Calculated properties

According to hybrid DFT (HSE06), Ge(110) with an InGaP₂(100) [zincblende (110)] overlayer (remark: not checked against measurements) has a ΔEv (InGaP₂ relative to Ge) of -0.92 eV and a ΔEc (InGaP₂ relative to Ge) of 0.16 eV.

At the r²SCAN+rVV10 with HSE06 band edges level, single-layer WSe₂ contacted by Mg(0001) (remark: this method failed a lab check: a barrier's change between two contacts, against spectra) shows a Schottky barrier Φn of 0.635 eV and a Schottky barrier Φp of 1.114 eV.

At the r²SCAN+rVV10 level, single-layer PtTe₂ contacted by RuO₂(110) shows an unrelaxed work of adhesion of 0.769 J/m2, an equilibrium interlayer distance deq of 1.971 Å, a work function Φ of the contact of 5.480 eV and a vacuum level shift on adding the 2D layer of -0.821 eV.

According to r²SCAN+rVV10, a film of Sn₂S₃(101) on Ga₂AsP(100) [zincblende (110)] has a work of separation per unit area of 0.30 J/m2, a minimum atom–atom distance between film and substrate of 2.65 Å and an interface dipole potential of -0.62 eV.

At the r²SCAN with HSE06 band edges level, a Ni₃Sb/GaN(0001) stack (remark: this method failed its lab check) shows a Schottky barrier Φn of 0.67 eV and a Schottky barrier Φp of 2.48 eV.

According to HSE06 + SOC, the interface of In₀.₀₆₂₅Ga₀.₉₃₇₅As₀.₃₇₅Sb₀.₆₂₅ with In₀.₀₆₂₅Al₀.₉₃₇₅As (substrate: InP(001)) has a ΔEc (In₀.₀₆₂₅Al₀.₉₃₇₅As relative to In₀.₀₆₂₅Ga₀.₉₃₇₅As₀.₃₇₅Sb₀.₆₂₅) of 0.113 eV, a ΔEv (In₀.₀₆₂₅Ga₀.₉₃₇₅As₀.₃₇₅Sb₀.₆₂₅ relative to In₀.₀₆₂₅Al₀.₉₃₇₅As) of 0.937 eV, a calculated Eg(In₀.₀₆₂₅Ga₀.₉₃₇₅As₀.₃₇₅Sb₀.₆₂₅) of 0.609 eV and a calculated Eg(In₀.₀₆₂₅Al₀.₉₃₇₅As) of 1.660 eV.

At the r²SCAN+rVV10 with HSE06 band edges level, monolayer BiOCl on TiTe2 (remark: this method failed a lab check: a barrier's change between two contacts, against spectra) shows a Schottky barrier Φp of 3.191 eV.

According to r²SCAN with HSE06 band edges, a VB/3C-SiC(001) stack (remark: this method failed its lab check) has a Schottky barrier Φn of 0.09 eV and a Schottky barrier Φp of 2.13 eV.